Simulation summary

With AM05, we obtain for ordered Pb2SnSe1.5Te1.5 in P1 a calculated widest gap in the density of states around EF of 0.243 eV and a calculated gap between the highest occupied and lowest unoccupied levels of 0.243 eV.